Computed values

Crystal, Case, Theory, Remark, "Core-level Ta 4f7/2 binding energy (from the Fermi level, calibrated to one measured line) [eV]"
adsorbate-free cubic-phase TaN(100) with structural distortion, "surface Ta atom (bonded to H and 5 N; 0.6 Å below the adsorbate-free surface's top heavy atom; one of 2 alike) beside intact adsorbed SiH4, θ = 0.65 nm⁻²", PBEsol ΔSCF on r2SCAN+rVV10 geometries, "its lab check passed, but had no case like this; the thin slab distorts; the surface is metastable, as it has a lower form; the slab is probably too thin, so it may be 0.4 eV off; its calibration, in a metal, may not carry over; at best metastable, as a reacted form is lower", 23.62